Calculated properties

At the LAK on r2SCAN geometries level, an O atom (bonded to 1 Ga and 2 Zn; 2.78 Å from the defect) at interstitial H (charge -1; as H on metal; nearest metals Ga at 1.6 Å, Ga at 2.0 Å, In at 2.6 Å, Zn at 3.5 Å and Zn at 3.5 Å) in amorphous InGaZnO4 (cooled at 270 K/ps) (remark: such values missed their lab check; a learned potential made the glass; usually not the lowest form at this charge) shows a quadrupole coupling C_Q of ¹⁷O of 4.95 MHz.
According to scalar-relativistic PBE0, an isolated pair of neutral Si and Sb atoms (lowest electronic state found, relative to the separate atoms) (remark: not checked against measurements) has an interaction energy (1.3 Å apart) of 34.30 eV, an interaction energy (1.4 Å apart) of 22.49 eV, an interaction energy (1.5 Å apart) of 14.13 eV, an interaction energy (1.6 Å apart) of 8.201 eV, an interaction energy (1.8 Å apart) of 1.267 eV and an interaction energy (2 Å apart) of -1.687 eV.
At the r2SCAN+rVV10 level, Ba3Sn2O7 in the Ruddlesden-Popper structure (stress-free) (remark: not checked against measurements) shows an energy relative to 2 perovskite BaSnO3 + 1 rock-salt BaO of -454.3 meV per formula unit.
According to r2SCAN-D4//ωB97X-D3(BJ), the complex formed between IrCl3 and SiH3 prior to the gas-phase abstraction yielding IrCl2 and SiH3Cl (quartet) (remark: not checked against measurements; strong spin-orbit coupling is left out) has an enthalpy at 298 K relative to the separated reactants of -211.2 kJ/mol.
According to r²SCAN, a substitutional rhenium atom in Ge (germanium) (charge -1) has a distance from Re to Ge (the 4 nearest Ge) of 2.39 Å and a stretching force constant between Re and Ge (the 4 nearest Ge) of 11.9 eV/Å².
According to r2SCAN-D4/SMD//B3LYP-D4 with no outer waters, the aqueous conversion of [Ni(C6H15NO3)(H2O)2]²⁺ (octahedral, triplet, ligand bound by 3 alcohol OH and 1 amine N, protonated at coordinated alcohol O ×3) to [Ni(C6H15NO3)(H2O)4]²⁺ (octahedral, triplet, ligand bound by 1 alcohol OH and 1 amine N, protonated at alcohol O ×2 and coordinated alcohol O) (balanced by liquid water; ligand, in any protonation state: triethanolamine) (remark: not checked against measurements) has a standard Gibbs energy change at 25 °C of 32.3 kJ/mol.
At the rev-vdW-DF2 level, the band of the O-H stretch of hydrogen-bonded OH bonded to Si (one mode per cell) at the reacting site after the step O-HfCl3* + N2H4 → O-HfCl2(NHNH2)* + HCl (earlier: HfCl4 binds at O-H and loses Cl as HCl) on OH-terminated α-cristobalite SiO2(101) with 4.9 single Si-OH groups per nm² (1.6 nm² cell) (remark: the product may have lower forms) shows a mean length of the stretching bonds of 0.999 Å.
At the LAK on r2SCAN geometries level, the nearest metal to an H on metal at an O vacancy holding two H (charge +2) in a-Ga2O3 (remark: such values missed their lab check; a learned potential made the glass) shows a size of the quadrupole coupling C_Q of ⁷¹Ga (mean over 4 sites where that is Ga) of 17.1 MHz, a size of the quadrupole coupling C_Q of ⁷¹Ga (lowest of 4 sites where that is Ga) of 11.6 MHz, a size of the quadrupole coupling C_Q of ⁷¹Ga (highest of 4 sites where that is Ga) of 27.7 MHz and a scatter (1σ) of the size of the quadrupole coupling C_Q of ⁷¹Ga (over 4 sites where that is Ga) of 7.3 MHz.
At the LAK + Boltzmann transport with a constant mean free path level, D022 Al3Hf (I4/mmm) (r2SCAN structure) (remark: not checked against measurements) shows a transverse orbital magnetoresistance Δρ/ρ (averaged over three axes, with field times mean free path at 100 T nm) of 0.60 %, a transverse orbital magnetoresistance Δρ/ρ (averaged over three axes, with field times mean free path at 1000 T nm) of 24 %, a longitudinal orbital magnetoresistance Δρ/ρ (averaged over three axes, with field times mean free path at 100 T nm) of 0.26 % and a longitudinal orbital magnetoresistance Δρ/ρ (averaged over three axes, with field times mean free path at 1000 T nm) of 9.1 %.
According to PBEsol ΔSCF on r2SCAN+rVV10 geometries, a C atom (bonded to 3 H and N; one of 6 alike) of intact adsorbed SiH(NMe2)3 on bare, unpassivated (110) RuAl (coverage 1.00 per nm²) (remark: not checked against measurements; at best metastable, as a reacted form is lower; the hole is probably overscreened in this small cell) has a core-level C 1s binding-energy shift (relative to C bonded to 3 H and N in gaseous SiH(NMe2)3, after adding the adsorbate-free surface's work function) of -0.44 eV.
At the transition-state theory on r2SCAN+rVV10 level, the reaction Ru(EtCp)2 → Ru(EtCp)* + EtCp* (Ru(EtCp)2 = bis(ethylcyclopentadienyl)ruthenium) at a full inhibitor layer of methanesulfonic acid (bound by MeSO3H → CH3SO3* + ½ H2; 5.4 per nm²), less one molecule per cell, on clean copper (111) surface (1.48 nm² cell, gas at 10 Pa) (remark: not checked against measurements; a surface atom is drawn up, over an unknown barrier; from a constrained structure, not a true saddle; the final products' energy is unknown; the inhibitors move aside, over an unknown barrier; the reference layer relaxed to a lower form; with estimated vibrations) shows a log10 of the net rate per site in s⁻¹, ignoring competing reactions (150 °C) of -27.0, a log10 of the net rate per site in s⁻¹, ignoring competing reactions (250 °C) of -22.0 and a log10 of the net rate per site in s⁻¹, ignoring competing reactions (350 °C) of -18.5.
According to HSE06 on r2SCAN geometries, a Ga atom (neighbours O at 1.82, 1.83 and 1.88 Å; nearest metal Ga at 2.98 Å; 2.65 Å from the defect) with the most spin in its sphere at an O vacancy holding one H (charge 0; as H on metal; the missing O was bonded to 3 In and 1 Ga; nearest metals In at 2.1 Å, In at 2.4 Å, Ga at 2.6 Å, In at 3.0 Å and In at 3.0 Å) in amorphous In-Ga-Zn-O (In:Ga:Zn = 4:1:1) (remark: a learned potential made the glass; this form is never the stable one in HSE06) has a net s spin on the atom (in its PAW sphere) of 0.096 electrons, a net p spin on the atom (in its PAW sphere) of 0.118 electrons and a net d spin on the atom (in its PAW sphere) of 0.009 electrons.
According to LC-ωPBE-D3(BJ)/SMD//B3LYP-D4 with no outer waters and a literature proton hydration energy, the aqueous half-reaction [AuCl(OH)(H2O)2]⁺ + 2 e⁻ ⇌ [AuCl(OH)]⁻ + 2 H2O (remark: the same calculation in ωB97M-V/SMD missed its lab check; the method's mean absolute error on like measurements is 0.44 V) has a standard reduction potential vs SHE of 1.33 V.
At the HSE06 on r2SCAN+rVV10 geometries level, Hf0.5Zr0.5O2 in the polar orthorhombic Pca2_1 structure with Gd replacing 6.25% and Ti replacing 3.12% of the cations, charge-balanced by vacancies on 1.56% of the O sites (stress-free, one quasi-random Zr15Hf14Gd2TiO63 cell, lowest unconstrained path found for polarization reversal in 32 formula units) (remark: not checked against measurements) shows a switching barrier of 22.8 meV per formula unit.
At the PBEsol ΔSCF on HSE06 geometries level, an Al atom (bonded to 6 O at 1.78 to 2.26 Å; 5.7 Å into the amorphous Al2O3 from the interface) in a stack of a-Al2O3 on bixbyite-type In2O3(001) (remark: atoms' shifts narrowly missed their lab check; one small model of the interface; the frozen core made Al's shifts 12% off in test molecules) shows a core-level Al 2p binding-energy shift (relative to the mean line inside the amorphous Al2O3) of -0.53 eV, an initial-state part of the Al 2p shift (relative to the mean line inside the amorphous Al2O3) of -0.47 eV and a final-state (screening) part of the Al 2p shift (relative to the mean line inside the amorphous Al2O3) of -0.06 eV.
At the r²SCAN level, an antimony-on-beryllium substitution in wurtzite beryllia (No. 186) shows a unpaired electrons (charge -3) of 0.0, a unpaired electrons (charge -4) of 1, a unpaired electrons (charge -5) of 0.0, a local moment on the Sb atom (charge +2, in its PAW sphere) of 0.21 μB, a local moment on the Sb atom (charge 0, in its PAW sphere) of 0.33 μB and a local moment on the Sb atom (charge -2, in its PAW sphere) of 0.29 μB.